Computed values

crystal	system	method	remark	result
amorphous indium gallium zinc oxide with an atomic ratio of In:Ga:Zn = 2:1:3	O atom (bonded to 1 In, 1 Ga and 1 Zn; 3.37 Å from the defect) at an O vacancy (charge +2; the missing O was bonded to 2 In, 1 Ga and 1 Zn; nearest metals In at 2.4 Å, In at 2.5 Å, Zn at 2.6 Å, Ga at 2.8 Å and Zn at 2.9 Å)	HSE06 on r²SCAN geometries	such values missed their lab check; a learned potential made the glass	¹⁷O quadrupole coupling C_Q (eQV_zz/h) 4.75 MHz
amorphous indium gallium zinc oxide with an atomic ratio of In:Ga:Zn = 2:2:1	O atom (bonded to 3 In and 1 Ga at 1.93 to 2.29 Å), defect-free, melt-quenched sample 1	LAK on r²SCAN geometries	such values missed their lab check; a learned potential made the glass	¹⁷O quadrupole coupling C_Q (eQV_zz/h) 2.97 MHz
amorphous indium gallium zinc oxide with an atomic ratio of In:Ga:Zn = 1:2:1	O atom (bonded to 1 In, 2 Ga and 1 Zn; 2.88 Å from the defect) at interstitial H (charge -1; as H on metal; nearest metals Ga at 1.5 Å, Ga at 2.7 Å, In at 2.8 Å, Ga at 3.0 Å and Ga at 3.0 Å)	r2SCAN meta-GGA	such values missed their lab check; a learned potential made the glass; usually not the lowest form at this charge; includes a lasting rearrangement of the glass; the sign means little, as η is near 1	¹⁷O quadrupole coupling C_Q (eQV_zz/h) -2.10 MHz; quadrupolar asymmetry parameter ηQ 0.90
low-density amorphous structure of InGaZnO4 at 4.75 grams per cubic centimetre	O atom (bonded to 2 Ga and 1 Zn; 2.74 Å from the defect) at an O vacancy (charge 0; the missing O was bonded to 1 In, 1 Ga and 1 Zn; nearest metals In at 1.5 Å, Zn at 1.7 Å, Ga at 2.7 Å, Zn at 2.9 Å and Zn at 3.5 Å)	LAK on r²SCAN geometries	such values missed their lab check; a learned potential made the glass; includes a lasting rearrangement of the glass	¹⁷O quadrupole coupling C_Q (eQV_zz/h) 5.24 MHz
amorphous indium gallium oxide with an atomic In:Ga ratio of 1:1	O atom (bonded to 1 In and 2 Ga; 3.93 Å from the defect) at an O vacancy holding one H (charge +1; as H on metal; the missing O was bonded to 1 In and 2 Ga; nearest metals Ga at 1.8 Å, Ga at 2.2 Å, In at 2.5 Å, Ga at 2.8 Å and In at 3.6 Å)	LAK on r²SCAN geometries	such values missed their lab check; a learned potential made the glass	¹⁷O quadrupole coupling C_Q (eQV_zz/h) 5.75 MHz
amorphous indium zinc oxide with an atomic In:Zn ratio of 1:2	O atom (bonded to 4 Zn; 2.87 Å from the defect) at interstitial H (charge -1; as a hydroxyl; nearest metals Zn at 2.5 Å, Zn at 2.5 Å, Zn at 2.6 Å, Zn at 2.6 Å and In at 2.7 Å)	r2SCAN meta-GGA	such values missed their lab check; a learned potential made the glass; it may ionize in a larger cell; metals trap two of the electrons, and in HSE06 such forms are almost never as stable as charge +1	¹⁷O quadrupole coupling C_Q (eQV_zz/h) -1.77 MHz; quadrupolar asymmetry parameter ηQ 0.28
amorphous gallium zinc oxide with an atomic Ga:Zn ratio of 1:2	O atom (bonded to 1 Ga and 2 Zn at 1.81 to 1.95 Å), defect-free, melt-quenched sample 2	LAK on r²SCAN geometries	such values missed their lab check; a learned potential made the glass	¹⁷O quadrupole coupling C_Q (eQV_zz/h) 4.11 MHz
amorphous indium gallium zinc oxide with an atomic ratio of In:Ga:Zn = 3:2:1	O atom (bonded to 1 In and 2 Ga; 3.50 Å from the defect) at interstitial H (charge -1; as H on metal; nearest metals Zn at 1.8 Å, In at 1.9 Å, Ga at 2.9 Å, Zn at 3.1 Å and In at 3.1 Å)	r2SCAN meta-GGA	such values missed their lab check; a learned potential made the glass; usually not the lowest form at this charge	¹⁷O quadrupole coupling C_Q (eQV_zz/h) -3.64 MHz; quadrupolar asymmetry parameter ηQ 0.78